Computed values

Dy5Si3B (space group P63/mcm) by DFT-r2SCAN -> Re εr at 633 nm wavelength 3.3, imaginary permittivity ε″ at 633 nm 15
La2Rh5GaB2 (space group P4/mbm, #127) by DFT-r2SCAN -> Re εr at 633 nm wavelength 7.4, imaginary permittivity ε″ at 633 nm 17
TiIr2 (space group Cmmm, #65) by DFT-r2SCAN -> Re εr at 633 nm wavelength 17, imaginary permittivity ε″ at 633 nm 35
Rb4NaCd3F12 (space group Im-3m, #229) by DFT-r2SCAN -> Re εr at 633 nm wavelength 1.8, imaginary permittivity ε″ at 633 nm 0.81